DFT results

| Crystal | Space group | Case | Method | Remark | Result |
|---|---|---|---|---|---|
| InGaZnO₄ | P2/m | complex of the O self-interstitial and Al on the Zn site, Ga and Zn ordered in rows, charge +1, C1 symmetry, local vibrational mode: the 2nd highest of 4, an asymmetric Ga-O-Al stretch | r2SCAN meta-GGA | its lab check passed, but had no case like this; may lie within the host's longitudinal optical band | mode frequency (harmonic) 732 cm-1; harmonic vibrational frequency with ¹⁸O substituted for ¹⁶O at the defect O atom 724 cm-1; ω_harm (¹⁶O→¹⁸O, one O at 1.82 Å from defect Al) 726 cm-1 |
| diamond cubic Si | - | complex of the O interstitial and substitutional N, charge 0, C1 symmetry, local vibrational mode: the 2nd highest of 4 | PBEsol at r2SCAN's lattice | - | harmonic frequency calculated in the 64-atom host supercell with one k-point 734 cm-1 |
| amorphous SiO₂ with 4.1 OH/nm² | - | band of the O-H stretch of hydrogen-bonded OH bonded to Si (one mode per cell) at the reacting site after the step O-H* + O-MoCl4* → (O)2MoCl3* + HCl (earlier: MoCl5 binds at O-H and loses Cl as HCl), in-plane cell area of 1.5 nm² | GGA-PBEsol | such values missed their lab check in r2SCAN+rVV10; one small patch, and a learned potential made the glass; the product may have lower forms | harmonic normal-mode frequency 3275 cm-1 |
| wurtzite GaN | P63mc | interstitial H next to interstitial N, charge +1, C1 symmetry, local vibrational mode: the 4th highest of 7, a bend or wag of H across its bond to N | r2SCAN meta-GGA | - | mode frequency (harmonic) 1119 cm-1; harmonic frequency with the defect's H replaced by D 818 cm-1; harmonic wavenumber after ¹⁴N → ¹⁵N isotopic substitution at the defect N atom 1118 cm-1 |
| β-Si₃N₄ | - | B on the Si site, charge 0, Cs symmetry, local vibrational mode: the highest of 2, in a phonon gap | RPBE at r2SCAN's lattice | its lab check passed, but had no case like this | harmonic frequency calculated in the 84-atom host supercell with one k-point 822 cm-1 |
| hydroxylated α-Al₂O₃(0001) with a bridging OH density of 15.3 nm⁻² | - | band of the umbrella of CH3 bonded to O (mixed with the C-C stretch of CH bonded to two C; one mode per cell) at the reacting site after the step O-H* + Hf(MeCp)2Me(OMe) → O-Hf(MeCp)2(OMe)* + CH4, in-plane cell area of 1.4 nm² | r2SCAN+rVV10 | such values missed their lab check in r2SCAN+rVV10; the product may have lower forms | harmonic normal-mode frequency 1460 cm-1 |
| H-passivated Ge(100)-2×1 surface made up of H–Ge–Ge–H dimers | - | band of the symmetric N-C stretch of CH3 bonded to N (mixed with the rock of CH3 bonded to N; one mode per cell) at the reacting site after the step Ge-H* + SiMe3(NMe2) → Ge-NMe2* + SiHMe3, in-plane cell area of 1.3 nm² | GGA-PBEsol | the product may have lower forms | harmonic normal-mode frequency 949 cm-1 |
| 4H-SiC | P6₃mc | complex of the H interstitial and Ti on the Si site, 4H polytype, charge -1, Cs symmetry, local vibrational mode: the 2nd highest of 3 | HSE06 at r2SCAN's lattice | - | mode frequency (harmonic) 1314 cm-1 |
| gaseous TeOBr2⁺ | - | doublet, cation of: dibromooxotellurium | ωB97X-D3(BJ) | - | harmonic wave number ν̃ of vibration 1 of 6 in order of increasing energy 96 cm-1; harmonic wave number ν̃ of vibration 2 of 6 in order of increasing energy 117 cm-1; harmonic wave number ν̃ of vibration 3 of 6 in order of increasing energy 160 cm-1; harmonic wave number ν̃ of vibration 4 of 6 in order of increasing energy 303 cm-1; harmonic wave number ν̃ of vibration 5 of 6 in order of increasing energy 306 cm-1; harmonic wave number ν̃ of vibration 6 of 6 in order of increasing energy 641 cm-1 |
| wurtzite AlN | P6₃mc | complex of the H interstitial and B on the Al site, charge +1, Cs symmetry, local vibrational mode: the highest of 3, mainly a stretch of N-H | RPBE at r2SCAN's lattice | - | mode frequency (harmonic) 3462 cm-1 |
| hydroxylated monoclinic HfO2(-111), with 2.3 terminal OH and 2.3 bridging OH per nm² | - | band of the O-H stretch of OH bonded to Hf (3 modes per cell) at the reacting site before the step O-H* + HfI4 → O-HfI3* + HI, 1.3 nm² cell | GGA-PBEsol | such values missed their lab check in r2SCAN+rVV10 | intensity-weighted band centre (harmonic) 3704 cm-1 |
| zinc-blende SiGe | F-43m | B on Si's site next to a vacancy of Si, an ordered alloy, charge -1, Cs symmetry, local vibrational mode: the 3rd highest of 3, mainly a stretch of Ge-B | HSE06 at r2SCAN's lattice | another spin is lower in r2SCAN | harmonic frequency calculated in the 64-atom host supercell with one k-point 514 cm-1 |
| ordered Hf₀.₅Zr₀.₅O₂ | Pc | complex of the H interstitial and Ta on the Hf site, polar orthorhombic phase, Hf and Zr in alternate (001) planes, charge 0, C1 symmetry, local vibrational mode: the 3rd highest of 3 | RPBE at r2SCAN's lattice | - | mode frequency (harmonic) 1146 cm-1 |
| bare Mo(110) | - | band of the symmetric N-H stretch of NH2 bonded to two Mo (one mode per cell) at the reacting site after the step NH3 → NH2* + H* (NH3 dissociates at a bond to H), 1.1 nm² cell | r2SCAN+rVV10 | such values missed their lab check in r2SCAN+rVV10; the product may have lower forms | harmonic normal-mode frequency 3415 cm-1; fundamental frequency in the Morse oscillator model 3247 cm-1; harmonic frequency of the deuterated isotopologue (D replacing H) 2467 cm-1 |
| amorphous Si₂N₂O with 1.7 NH₂/nm², 3.4 OH/nm² and 3.4 NH/nm² | - | band of the rock of NH2 bonded to Si (mixed with the motion of the slab's own bonds; the higher in wavenumber of 2 such; one mode per cell), in-plane cell area of 1.2 nm² | GGA-PBEsol | such values missed their lab check in r2SCAN+rVV10; one small patch, and a learned potential made the glass | harmonic normal-mode frequency 871 cm-1 |
| clean Ru(0001) | - | band of the symmetric Ru-N stretch of N bonded to two C and two Ru (mixed with the motion of the slab's own bonds; one mode per cell) at the reacting site before the step NMe2* + H* → HNMe2 (earlier: HNMe2 dissociates at a bond to H), in-plane cell area of 1.0 nm² | rev-vdW-DF2 | such values missed their lab check in r2SCAN+rVV10 | harmonic normal-mode frequency 309 cm-1 |
| gaseous FeI3 | - | name: iron triiodide | ωB97X-D3(BJ) | - | harmonic wave number ν̃ of vibration 1 of 6 in order of increasing energy 50 cm-1; harmonic wave number ν̃ of vibration 2 of 6 in order of increasing energy 51 cm-1; harmonic wave number ν̃ of vibration 3 of 6 in order of increasing energy 56 cm-1; harmonic wave number ν̃ of vibration 4 of 6 in order of increasing energy 168 cm-1; harmonic wave number ν̃ of vibration 5 of 6 in order of increasing energy 330 cm-1; harmonic wave number ν̃ of vibration 6 of 6 in order of increasing energy 330 cm-1 |
| gaseous GaOCl⁺ | - | doublet, cation of: chlorooxogallium | ωB97X-D3(BJ) | - | harmonic wave number ν̃ of vibration 1 of 4 in order of increasing energy 140 cm-1; harmonic wave number ν̃ of vibration 2 of 4 in order of increasing energy 145 cm-1; harmonic wave number ν̃ of vibration 3 of 4 in order of increasing energy 505 cm-1; harmonic wave number ν̃ of vibration 4 of 4 in order of increasing energy 790 cm-1 |